Computed values

Q: What does r2SCAN give for the (010) facet of ordered HfTa0.5Nb0.5O4 (Cmm2) (10.2 Å thick layer) (remark: doubtful: a label or description may not fit the structure that was computed)?
A: The work function is 3.42 eV.

Task: estimate the r2SCAN result for Ni4Sn2YZn (R-3m).
Answer: density of states within about 0.2 eV of the Fermi level 0.549 states/eV per atom

Task: estimate the PBEsol result for SmSF (P4/nmm).
Answer: net magnetic moment 1.67 μB per atom

Task: estimate the PBEsol result for the (010) facet of AgCa5 (C2/m) (7.7 Å thick layer).
Answer: work function 2.79 eV

Q: What does HISS give for the (010) facet of CuGaSe3Zn (Cm) (4.0 Å thick layer)?
A: The computed band gap is 3.08 eV.

Q: What does r2SCAN+rVV10 give for a Lu substitutional on Pb (Lu_Pb) in rutile O2Pb (25% Lu substitution)?
A: The net spin moment of the cell is 0.998 μB and the largest spin moment on one atom is 0.200 μB.

Q: What does HISS+SOC give for the (010) facet of ordered In0.8Al0.2P0.4Sb0.6 (Imm2) (6.6 Å thick layer)?
A: The electron affinity is 4.48 eV.

Q: What does r2SCAN give for Ag2AlGaS4 (I-4)?
A: The hole mass (harmonic mean over directions) is 0.758 m_e, the shear modulus (Hill average) is 20.56 GPa, the Young's modulus (Hill average) is 56.19 GPa, the energy of mixing from AgGaS2 and AgAlS2 in the I-42d structure is 1.334 meV/atom and the longitudinal speed of sound in a polycrystal is 4.766 km/s.

Q: What does PBEsol give for Sc3SiSe2 (C2/c)?
A: The lowest optical phonon at the zone centre (negative if imaginary) is 105.8 cm⁻¹.

Task: estimate the LDA result for a neutral missing Te atom (V_Te) in In2STe2 (Fdd2) (30-atom supercell, elemental reference states).
Answer: formation energy 0.98 eV

Q: What does LDA give for a Si substitutional on Al (Si_Al) (site 3 of 3) in ordered Ga0.5Al0.5As (P3m1) (site fraction 1/9) (remark: doubtful)?
A: The computed widest gap near the Fermi level is 0.673 eV.

Q: What does PBEsol give for Rb substituting for Cs in Cs2MoF6 (P-3m1) (1 in 6)?
A: The substitution energy is 0.14 eV.

Q: What does r2SCAN+rVV10 give for the (001) surface of Zr3Al2O (P4132) (7.3 Å film)?
A: The computed band gap is 0.00 eV.

Q: What does HSE06 give for ordered Sn0.125Si0.875C (Fmm2) (remark: doubtful: it includes the strain energy of another functional's geometry)?
A: The formation energy is -0.13 eV per atom.

Q: What does r2SCAN+D4 give for a neutral missing Cl atom (V_Cl) (next to 3 Cd) in a sheet of Cd2Cl6Mg (supercell of 27 atoms)?
A: The net spin moment of the cell is 1 μB and the largest spin moment on one atom is 0.124 μB.

Q: What does r2SCAN+SOC give for BaSb2SnZn (Cc)?
A: The density of states within about 0.4 eV of the Fermi level is 0.120 states/eV per atom.

Q: What does PBEsol give for Ga substituting for Co in CdCo2F6 (P-31m) (1 in 6) (remark: doubtful: it relaxed to a cell whose proportions differ from the given one's by over 8%)?
A: The computed gap between filled and empty levels is 0.000 eV.

Task: estimate the PBEsol result for the (11-20) facet of ordered Mg0.2Zn0.8S0.6Te0.4 (R3m) (6.0 Å thick layer).
Answer: electron affinity 3.47 eV

Task: estimate the LDA result for the (001) facet of Ir2Ni (I4/mmm) (21.6 Å thick layer).
Answer: density of states within about 0.2 eV of the Fermi level 1.404 states/eV per atom

Task: estimate the HSE12 result for AlAs2Ga6P5 (Cm).
Answer: computed widest gap near the Fermi level 2.342 eV and computed gap between filled and empty levels 2.342 eV

Task: estimate the AFQMC result for AsN3O2Si4 (P1).
Answer: cohesive energy 5.582 eV/atom

Q: What does r2SCAN give for FePt5 (C2/m)?
A: The density of states within about 0.4 eV of the Fermi level is 0.841 states/eV per atom, the spin polarisation near the Fermi level is -18.01 % and the largest spin moment on one atom is 3.442 μB.

Q: What does PBEsol give for TaNbRu2 (P4/mmm)?
A: The density of states within about 0.4 eV of the Fermi level is 1.040 states/eV per atom and the energy of mixing from TaRu and NbRu in the P4/mmm structure is 0.096 meV/atom.

Q: What does HSE06 give for the (11-20) surface of Cd4ZnSSe4 (R3m) (6.3 Å film)?
A: The surface energy is 0.34 J/m².